First-principles data

a-SiO₂ (4.1 OH/nm²), MoF6 adsorbed on a full inhibitor layer of ethanol (bound by EtOH + OH* → C2H5O* + H2O; 3.4 per nm²), less one molecule per cell,, 1.45 nm² cell, gas at 10 Pa by transition-state theory on optB88-vdW//r²SCAN+rVV10 (remark: not checked against measurements; one patch of a glass that a learned potential made; the slab has a lower form; with estimated vibrations) -> log10 θ_mol,eq (fractional, non-reactive) at 400 °C -9.0
a-Al₂O₃ (7.2 OH/nm²), MoOCl4 adsorbed on a full inhibitor layer of acetic acid (bound by AcOH + OH* → C2H3O2* + H2O; 5.4 per nm²), 1.11 nm² cell, gas at 10 Pa by transition-state theory on HSE06-D3(BJ)//r²SCAN+rVV10 (remark: not checked against measurements; one patch of a glass that a learned potential made; the reference layer relaxed to a lower form; the slab has a lower form; with estimated vibrations) -> log10 θ_mol,eq (fractional, non-reactive) at 400 °C -6.3
clean tungsten (110) surface, bis(ethylcyclopentadienyl)ruthenium adsorbed on a full inhibitor layer of butylphosphonic acid (bound by BuPO3H2 → PC4H10O3* + ½ H2; 5.4 per nm²), 1.48 nm² cell, gas at 10 Pa by transition-state theory on rev-vdW-DF2//r²SCAN+rVV10 (remark: not checked against measurements; with estimated vibrations) -> log10 θ_mol,eq (fractional, non-reactive) at 250 °C -10.4
a-HfO₂ (6.7 OH/nm²), (cyclopentadienyl)tris(dimethylamido)hafnium adsorbed on a full inhibitor layer of hexanethiol (bound by HexSH + OH* → C6H13S* + H2O; 4.2 per nm²), 1.19 nm² cell, gas at 10 Pa by transition-state theory on r²SCAN+rVV10 (remark: not checked against measurements; one patch of a glass that a learned potential made; with estimated vibrations) -> log10 θ_mol,eq (fractional, non-reactive) at 250 °C -9.4
hydroxylated (1̄11) surface of monoclinic ZrO₂, with 4.5 bridging OH groups per nm², MoO2Cl2 adsorbed on a full inhibitor layer of butanethiol (bound by BuSH + OH* → C4H9S* + H2O; 3.0 per nm²), less one molecule per cell,, 1.33 nm² cell, gas at 10 Pa by transition-state theory on optB88-vdW//r²SCAN+rVV10 (remark: not checked against measurements; with estimated vibrations) -> log10 θ_mol,eq (fractional, non-reactive) at 400 °C 0.0
clean ruthenium (0001) surface, RuO4 adsorbed on a full inhibitor layer of N,N-dimethylaniline (bound by PhNMe2 → C8H10N* + ½ H2; 1.9 per nm²), less one molecule per cell,, 1.57 nm² cell, gas at 10 Pa by transition-state theory on r²SCAN+rVV10 (remark: not checked against measurements; with estimated vibrations) -> log10 θ_mol,eq (fractional, non-reactive) at 250 °C 0.0
bare Cu(111), HfCl4 adsorbed on a full inhibitor layer of ethanethiol (bound by EtSH → C2H5S* + ½ H2; 6.1 per nm²), 1.48 nm² cell, gas at 10 Pa by transition-state theory on rev-vdW-DF2//r²SCAN+rVV10 (remark: not checked against measurements; with estimated vibrations) -> log10 θ_mol,eq (fractional, non-reactive) at 250 °C -10.9
bare TiN(100) slab, (2,4-dimethylpentadienyl)(ethylcyclopentadienyl)ruthenium adsorbed on a full inhibitor layer of ethanol (bound by EtOH → C2H5O* + ½ H2; 6.7 per nm²), 1.78 nm² cell, gas at 10 Pa by transition-state theory on r²SCAN+rVV10 (remark: not checked against measurements; with estimated vibrations) -> log10 θ_mol,eq (fractional, non-reactive) at 250 °C -10.6
Ge(100)-(2×1) with H-Ge-Ge-H surface dimers (one H per dimer atom), GeCl4 adsorbed, 1.28 nm² cell, gas at 10 Pa by transition-state theory on r²SCAN+rVV10 (remark: not checked against measurements) -> log10 θ_mol,eq (fractional, non-reactive) at 250 °C -9.1
clean molybdenum (110) surface, Mo(CO)6 adsorbed on a full inhibitor layer of methanethiol (bound by MeSH → CH3S* + ½ H2; 7.8 per nm²), 1.54 nm² cell, gas at 10 Pa by transition-state theory on rev-vdW-DF2//r²SCAN+rVV10 (remark: not checked against measurements; with estimated vibrations) -> log10 θ_mol,eq (fractional, non-reactive) at 250 °C -9.7
Cu₂O(100) with a bridging OH density of 5.6 nm⁻², as a model of the native oxide on Cu, butanal adsorbed, 1.43 nm² cell, gas at 10 Pa by transition-state theory on HSE06-D3(BJ)//r²SCAN+rVV10 (remark: not checked against measurements) -> log10 θ_mol,eq (fractional, non-reactive) at 250 °C -6.2
Si(100)-(2×1) with Cl-Si-Si-Cl surface dimers (one Cl per dimer atom), GeCl4 adsorbed, 1.18 nm² cell, gas at 10 Pa by transition-state theory on rev-vdW-DF2//r²SCAN+rVV10 (remark: not checked against measurements) -> log10 θ_mol,eq (fractional, non-reactive) at 250 °C -10.1
a-MoO₃ surface (4.1 OH nm⁻²) representing the native oxide of molybdenum, MoCl5 adsorbed, 1.46 nm² cell, gas at 10 Pa by transition-state theory on rev-vdW-DF2//r²SCAN+rVV10 (remark: not checked against measurements; one patch of a glass that a learned potential made) -> log10 θ_mol,eq (fractional, non-reactive) at 250 °C -4.6
amorphous WO3 with 4.1 OH per nm² (a model of tungsten's native oxide), tricarbonyl(trimethylenemethane)ruthenium adsorbed, 1.46 nm² cell, gas at 10 Pa by transition-state theory on r²SCAN+rVV10 (remark: not checked against measurements; one patch of a glass that a learned potential made) -> log10 θ_mol,eq (fractional, non-reactive) at 250 °C -7.1
amorphous Si3N4 with 4.3 NH2 and 4.3 NH per nm², carrying the product of Ru(chd)(CO)3 → Ru(chd)(CO)2* + CO, H2 adsorbed, 1.16 nm² cell, gas at 10 Pa by transition-state theory on rev-vdW-DF2//r²SCAN+rVV10 (remark: not checked against measurements; one patch of a glass that a learned potential made; the slab has a lower form) -> log10 θ_mol,eq (fractional, non-reactive) at 250 °C -7.1
a-TiO₂ (4.1 OH/nm²), H2O adsorbed on a full inhibitor layer of acetylacetone (enol) (bound by Hacac + OH* → C5H7O2* + H2O; 2.0 per nm²), 1.46 nm² cell, gas at 10 Pa by transition-state theory on optB88-vdW//r²SCAN+rVV10 (remark: r2SCAN+rVV10 missed its lab check on layers' densities and losses; one patch of a glass that a learned potential made) -> log10 θ_mol,eq (fractional, non-reactive) at 250 °C -5.2
OH-covered wurtzite CoO(0001) (5.7 bridging OH/nm²) as a model for the native oxide on Co, HfCl4 adsorbed, 1.40 nm² cell, gas at 10 Pa by transition-state theory on optB88-vdW//r²SCAN+rVV10 (remark: not checked against measurements; includes a rearrangement of the surface; this method nearly closes the oxide's gap) -> log10 θ_mol,eq (fractional, non-reactive) at 250 °C 0.0
bare Pt(111), MoOCl4 adsorbed, 1.07 nm² cell, gas at 10 Pa by transition-state theory on rev-vdW-DF2//r²SCAN+rVV10 (remark: this method missed its lab check on desorption; its electronic state is in doubt) -> log10 θ_mol,eq (fractional, non-reactive) at 250 °C 0.0